Computed values

[PET-MAD-S 1.6 (machine-learned potential)] Pd2CuAl3 (space group P4/mmm, no. 123): shear modulus (Hill average) = 55.56 GPa, Young's modulus (Hill average) = 146.9 GPa, elastic constant C11 = 167.7 GPa, elastic constant C12 = 122.6 GPa, elastic constant C13 = 120.0 GPa, elastic constant C33 = 177.8 GPa
[GGA-PBEsol] Hg3S2Se (space group P3m1, no. 156): shear modulus (Hill average) = 14.91 GPa, Young's modulus (Hill average) = 41.13 GPa, elastic constant C11 = 82.20 GPa, elastic constant C12 = 46.36 GPa, elastic constant C13 = 41.22 GPa, elastic constant C33 = 89.29 GPa
[PET-OMat-S (machine-learned potential)] Pt3Ni7 (space group C2/m): shear modulus (Hill average) = 85.32 GPa, Young's modulus (Hill average) = 225.7 GPa, Poisson's ratio (Hill average) = 0.323, longitudinal speed of sound in a polycrystal = 4.937 km/s, transverse speed of sound in a polycrystal = 2.525 km/s, elastic Debye temperature = 364.2 K
[MACE-MPA-0 (machine-learned potential)] HfTi2Ru4Al (space group Pmmm, no. 47): shear modulus (Hill average) = 111.9 GPa, Young's modulus (Hill average) = 286.2 GPa, energy of mixing from Hf3Ru4Al and Ti3Ru4Al in the Pmmm structure = 29.21 meV/atom, Poisson's ratio (Hill average) = 0.279, longitudinal speed of sound in a polycrystal = 6.113 km/s, transverse speed of sound in a polycrystal = 3.384 km/s
[PET-OMat-S (machine-learned potential)] TaNb5Co7 (space group R3m, no. 160): shear modulus (Hill average) = 89.59 GPa, Young's modulus (Hill average) = 233.1 GPa, elastic constant C11 = 331.9 GPa, elastic constant C12 = 132.4 GPa, elastic constant C13 = 121.8 GPa, elastic constant C33 = 338.5 GPa
[PET-OMat-S (machine-learned potential)] Ti2Ru3Ga (space group P4/mmm, no. 123): shear modulus (Hill average) = 97.44 GPa, Young's modulus (Hill average) = 251.7 GPa, elastic constant C11 = 357.9 GPa, elastic constant C12 = 126.3 GPa, elastic constant C13 = 122.3 GPa, elastic constant C33 = 352.2 GPa
[Stillinger-Weber (force field)] ZnHg3SSeTe2 (space group Fmm2, no. 42): shear modulus (Hill average) = 18.20 GPa, Young's modulus (Hill average) = 49.03 GPa, highest zone-centre vibration of the computed cell = 392.7 cm⁻¹, energy of mixing from Zn4SSeTe2 and Hg4SSeTe2 in the P-4m2 structure = 4.474 meV/atom, Poisson's ratio (Hill average) = 0.347, longitudinal speed of sound in a polycrystal = 3.213 km/s
[PET-MAD-S 1.6 (machine-learned potential)] Sn2Ge11Si3 (space group Pm): shear modulus (Hill average) = 35.26 GPa, Young's modulus (Hill average) = 88.99 GPa, Poisson's ratio (Hill average) = 0.262, Vickers hardness (empirical estimate) = 5.324 GPa
[PET-OMat-S (machine-learned potential)] WHf2S6 (space group P-31m, no. 162): shear modulus (Hill average) = 56.79 GPa, Young's modulus (Hill average) = 144.0 GPa, elastic constant C11 = 171.7 GPa, elastic constant C12 = 71.50 GPa, elastic constant C13 = 76.00 GPa, elastic constant C33 = 143.7 GPa
[PET-OMAD-S+D3(BJ) (machine-learned potential)] In6TeS2Se3 (space group Cm, no. 8): shear modulus (Hill average) = 15.40 GPa, Young's modulus (Hill average) = 40.04 GPa, Poisson's ratio (Hill average) = 0.300
[r²SCAN] Sc2AlInN4 (space group Pm, no. 6): shear modulus (Hill average) = 54.87 GPa, Young's modulus (Hill average) = 147.2 GPa, highest zone-centre vibration of the computed cell = 672.5 cm⁻¹, energy of mixing from ScInN2 and ScAlN2 in the Pmc21 structure = 39.61 meV/atom, Poisson's ratio (Hill average) = 0.342, longitudinal speed of sound in a polycrystal = 7.217 km/s
[PET-OMat-S (machine-learned potential)] CdAlSbS (space group R3m, no. 160): shear modulus (Hill average) = 22.18 GPa, Young's modulus (Hill average) = 57.58 GPa, elastic constant C11 = 80.86 GPa, elastic constant C12 = 31.70 GPa, elastic constant C13 = 27.24 GPa, elastic constant C33 = 93.58 GPa
[MACE-MPA-0 (machine-learned potential)] Ta3W4Mo2 (space group P-3m1, no. 164): shear modulus (Hill average) = 112.1 GPa, Young's modulus (Hill average) = 301.0 GPa, elastic constant C11 = 457.9 GPa, elastic constant C12 = 234.3 GPa, elastic constant C13 = 255.7 GPa, elastic constant C33 = 453.7 GPa
[GGA-PBEsol] TiSi3C4 (space group P3m1, no. 156): shear modulus (Hill average) = 97.08 GPa, Young's modulus (Hill average) = 251.8 GPa, elastic constant C11 = 416.6 GPa, elastic constant C12 = 110.4 GPa
[SevenNet-l3i5 (machine-learned potential)] BaCaAg2SeTeF2 (space group Imm2, no. 44): shear modulus (Hill average) = 15.64 GPa, Young's modulus (Hill average) = 41.93 GPa, highest zone-centre vibration of the computed cell = 315.0 cm⁻¹, energy of mixing from Ba2Ag2SeTeF2 and Ca2Ag2SeTeF2 in the P4mm structure = 12.88 meV/atom, Poisson's ratio (Hill average) = 0.341, longitudinal speed of sound in a polycrystal = 3.330 km/s
[MACE-MPA-0 (machine-learned potential)] ScInN2 (space group Pmma, no. 51): shear modulus (Hill average) = 100.7 GPa, Young's modulus (Hill average) = 251.2 GPa, Poisson's ratio (Hill average) = 0.247, longitudinal speed of sound in a polycrystal = 6.861 km/s, transverse speed of sound in a polycrystal = 3.974 km/s, elastic Debye temperature = 570.0 K